v2-sregTM gives Fe2Se2S (C2) a density of states within about 0.4 eV of the Fermi energy of 0.734 states/eV per atom.
r2SCAN gives a Zn-on-Cu substitution (Zn_Cu) in CuPt3Ca3 (Cmcm) (1 out of 6) a density of states within about 0.4 eV of the Fermi energy of 0.372 states/eV per atom.
HSEsol predicts that BaCuSi (P4/nmm) has a density of states within about 0.4 eV of the Fermi energy of 0.433 states/eV per atom.
TM predicts that a W-on-Hf substitution (W_Hf) in AlB2-type HfB2 (P6/mmm) (1 out of 8) has a density of states within about 0.4 eV of the Fermi energy of 0.159 states/eV per atom.
r2SCAN-L gives a La-on-Ba substitution (La_Ba) in Ga4Ba (I4/mmm) (1 out of 5) a density of states within about 0.4 eV of the Fermi energy of 0.260 states/eV per atom.
AM05 predicts that a C-on-N substitution (C_N) in PdBa6N (R-3) (1 out of 4) has a density of states within about 0.4 eV of the Fermi energy of 0.893 states/eV per atom.
PBEsol gives Ir5CrMo2 (Amm2) a density of states within about 0.4 eV of the Fermi energy of 0.688 states/eV per atom.
r2SCAN+rVV10 predicts that a Se-on-O substitution (Se_O) (next to 2 Ca and 3 Ti) in Ti2CaO4 (Cmcm) (1 out of 24) has a density of states within about 0.4 eV of the Fermi energy of 0.416 states/eV per atom.
MS1 predicts that a substitutional Re impurity (Re_Ti) (11-fold site) in Ti (P6/mmm) (1 out of 36) has a density of states within about 0.4 eV of the Fermi energy of 1.087 states/eV per atom.
LDA predicts that PdP3 (Im-3) has a density of states within about 0.4 eV of the Fermi energy of 0.396 states/eV per atom.
LDA predicts that the neutral Mo vacancy (Vac_Mo) in MoV (Fd-3m) (supercell of 32 atoms) has a density of states within about 0.4 eV of the Fermi energy of 1.000 states/eV per atom.
HSEsol predicts that the neutral Cu vacancy (V_Cu) (4-fold site) in Cu7SrO12 (Im-3) (supercell of 40 atoms) has a density of states within about 0.4 eV of the Fermi energy of 0.254 states/eV per atom.
PBEsol predicts that a neutral Rh vacancy in CuRh2O4 (Fd-3m) (28-atom cell) has a density of states within about 0.4 eV of the Fermi energy of 0.812 states/eV per atom, a total magnetic moment per cell of 0.000 μ_B and a largest single-site spin moment (m_max) of 0.000 μ_B.
r2SCAN predicts that a neutral Y vacancy in Y2Sc2CSb2 (I4/mmm) (35-atom cell) has a density of states within about 0.4 eV of the Fermi energy of 0.624 states/eV per atom.
HSE06 predicts that CuPd4 (Fmmm) has a density of states within about 0.4 eV of the Fermi energy of 0.806 states/eV per atom.
HSE06 gives Al5TaTi4 (P2/m) a density of states within about 0.4 eV of the Fermi energy of 0.527 states/eV per atom.